Simulation summary

When unstrained CuCrO2 (R-3m) is measured, the band gap is 3.2 eV. At the r²SCAN level, CuCrO2 (Cmcm) (uniaxially strained by +3% along [100]) shows a computed band gap E_g of 2.0 eV.